We ran r2SCAN+rVV10 on a surface O atom (bonded to 2 Al, and to C of the adsorbate; 1.9 Å below the adsorbate-free surface's top heavy atom) beside intact adsorbed CF2 on non-crystalline Al₂O₃ carrying 7.2 OH per nm² of surface (coverage 0.90 × 10¹⁴ cm⁻²) (remark: one small patch, and a learned potential made the glass; the surface is metastable, as it has a lower form; at best metastable, as a reacted form is lower; a bond of the surface opens) and found that its minimum bond distance r_min(O–Al) is 1.84 angstrom, its longest O–Al bond length is 1.88 angstrom and its surface–adsorbate O–C bond length is 1.37 angstrom.